First-principles data

1. β-Si3N4(0001) with 6.0 NH2 and 6.0 NH per nm², reaction N-H* + SiH2(NEt2)2 → N-SiH2(NEt2)* + HNEt2 (first ligand exchange), 1.50 nm² cell: ωB97M-V//r²SCAN+rVV10 (remark: r2SCAN+rVV10 missed its lab check on barriers) Ea (relative to the adsorbed state) 1.36 eV, transition state energy with respect to the isolated reactants 0.65 eV, Ea,rev (from adsorbed products) 1.49 eV, overall energy barrier including desorption (largest rise from any state to a later one) 1.36 eV
2. Si(100) (2×1) reconstructed surface with every dimer atom capped by one H, reaction Si-H* + MoOCl4 → Si-(MoOCl4·H)*, cell footprint 1.18 nm²: optB88-vdW//r²SCAN+rVV10 (remark: r2SCAN+rVV10 missed its lab check on barriers; an electron probably moves on adsorption) activation energy Ea referenced to the adsorbed state 0.77 eV
3. α-cristobalite SiO2(101) with a single-silanol density of 4.9 × 10^14 cm⁻², etch step (*O)2(*S)SiF + H(g) → (*O)(*S)SiF• + *OH (H• breaking the Si-O back bond, from the O side; S in place of one of the site's O neighbours), simulation cell with a 1.63 nm² cross-section parallel to the surface: ωB97M-V//r²SCAN+rVV10 with a CCSD(T) cluster correction (remark: this method missed its lab check on barriers; a lower path may exist; semilocal DFT tends to lower or remove radicals' barriers) activation energy Ea, referenced to the adsorbed state 1.89 eV, TS energy relative to separated reactants 1.88 eV, activation barrier in the reverse direction 0.92 eV, maximum energy climb along the reaction path, from any state to a later one 1.89 eV
4. amorphous HfO2 slab terminated by 6.7 F per nm², reaction F* + RuO4 → RuO4F* (bound by one of its O in the place of that F), cell footprint 1.19 nm²: r²SCAN+rVV10 (remark: this method missed its lab check on barriers; one patch of a glass that a learned potential made; the slab has a lower form) activation energy Ea referenced to the adsorbed state 1.64 eV, TS energy relative to separated reactants 0.59 eV
5. amorphous Al2O3 surface bearing 7.2 OH groups per nm², reaction OH* + EtSH → SEt* + H2O (EtSH = ethanethiol), cell footprint 1.11 nm²: optB88-vdW//r²SCAN+rVV10 (remark: r2SCAN+rVV10 missed its lab check on barriers; an unconfirmed saddle; one patch of a glass that a learned potential made; other bonds change too; the slab has a lower form) activation energy Ea referenced to the adsorbed state 0.82 eV, TS energy relative to separated reactants -0.09 eV
6. otherwise bare GaN(11-20), reaction NH2* → NH* + H* (decomposition of an adsorbed fragment; the group's H moves to a surface N atom that is three or more bonds from its site, and its N atom bonds to a surface Ga atom that is two bonds from its site) at two bonded surface atoms (Ga-NH2 and N-H), cell cross-section 1.14 nm² parallel to the surface: r²SCAN+rVV10 (remark: this method missed its lab check on barriers) energy barrier 1.74 eV, ΔE‡_rev 0.08 eV
7. TiN(111) with NH adsorbed at full coverage in the would-be N positions of the next layer, reaction N-H* + Ru(EtCp)2 → N-Ru(EtCp)* + EtCpH (Ru(EtCp)2 = bis(ethylcyclopentadienyl)ruthenium), cell footprint 0.93 nm²: rev-vdW-DF2//r²SCAN+rVV10 (remark: r2SCAN+rVV10 missed its lab check on barriers; a structure isn't fully relaxed; crowded by its periodic images; the path was followed in a higher electronic state) activation energy Ea referenced to the adsorbed state 3.13 eV, TS energy relative to separated reactants 2.25 eV
8. clean Si(001) 2×1, reaction SiHCl3(g) → SiCl3* + H* (dissociative adsorption; SiCl3 goes to the Ge atom and H to the Si atom) at neighbouring atoms of two dimers in one row (bare Si and bare Ge), cell cross-section 2.36 nm² parallel to the surface: RPBE//r²SCAN+rVV10 (remark: r2SCAN+rVV10 missed its lab check on barriers; the path was followed in a higher electronic state) Ea (relative to the adsorbed state) 0.49 eV, transition state energy with respect to the isolated reactants 0.69 eV, ΔE‡_rev 1.58 eV, overall barrier height, largest energy difference between any state and a later, higher one 0.69 eV
9. amorphous WO3 with 4.1 OH per nm² (a model of tungsten's native oxide), reaction C3H9OSi* + H2 → C3H10OSi + H* at a full inhibitor layer of (dimethylamino)trimethylsilane (bound by SiMe3(NMe2) + H* → SiC3H9* + C2H7N; 2.7 per nm²), 1.46 nm² cell: optB88-vdW//r²SCAN+rVV10 (remark: r2SCAN+rVV10 missed its lab check on layers' densities and losses; one patch of a glass that a learned potential made) activation energy Ea referenced to the adsorbed state 2.37 eV, TS energy relative to separated reactants 2.26 eV, reaction energy with the products still adsorbed, referenced to the separated reactants 1.63 eV, reaction energy from the separated reactants to the separated products 2.01 eV, energy cost of desorbing the volatile by-product 0.38 eV
10. otherwise hydrogen-terminated 4H-SiC(000-1) surface with steps one bilayer high, reaction B(CH3)3(g) → B(CH3)2* + CH3* (dissociative adsorption) at two neighbouring atoms of a step's edge (bare Si and bare Si), cell cross-section 2.62 nm² parallel to the surface: rev-vdW-DF2//r²SCAN+rVV10 (remark: r2SCAN+rVV10 missed its lab check on barriers; a spin crossing wasn't calculated) Ea (relative to the adsorbed state) 0.30 eV, ΔE‡_rev 1.50 eV
11. bare AlN(10-10) surface, reaction SiH4(g) → SiH3* + H* (dissociative adsorption; SiH3 goes to the Al atom and H to the N atom) at two top atoms that surface each other across a trough (bare Al and bare N), cell cross-section 1.23 nm² parallel to the surface: ωB97M-V//r²SCAN+rVV10 (remark: r2SCAN+rVV10 missed its lab check on barriers) Ea (relative to the adsorbed state) 0.83 eV, transition state energy with respect to the isolated reactants 0.26 eV, ΔE‡_rev 1.80 eV
12. clean Si0.75Ge0.25(001)-(2×1) surface, pseudomorphically strained to Si (−1.0% strain), reaction Ge (adatom) + Si (top layer) → Ge (top layer) + Si (adatom) (an adatom's exchange into the top layer), cell cross-section 2.36 nm² parallel to the surface: rev-vdW-DF2//r²SCAN+rVV10 (remark: not checked against measurements; a spin crossing wasn't calculated; one random arrangement of the alloy) energy barrier 1.19 eV, ΔE‡_rev 0.89 eV